{"compound": "single K atom on freestanding h-BN monolayer with a 21.8° tilt grain boundary of pentagon-heptagon (5-7) pairs containing B-B bonds", "method": "r2SCAN+rVV10", "remark": "this method missed its lab check", "E_bind at the most favourable binding site, free-atom reference, positive when bound [eV]": 0.49, "saddle-point energy for permeation relative to the free atom [eV]": 7.79, "energy at the most stable site relative to bulk K [eV]": 0.43, "transition-state energy for passing through the sheet, relative to bulk K [eV]": 8.71, "most favorable site energy, adatom on the perfect sheet as reference [eV]": -0.30, "energy of the penetration transition state referenced to the adatom on the pristine sheet [eV]": 7.99}
{"compound": "single W adatom on a free-standing pristine 1H-WSe2 monolayer", "method": "HSE06+rVV10 on r2SCAN+rVV10 geometries", "remark": "the same calculation in r2SCAN+rVV10 missed its lab check; a lower state that displaces an atom of the sheet isn't counted", "E_bind at the most favourable binding site, free-atom reference, positive when bound [eV]": 3.17}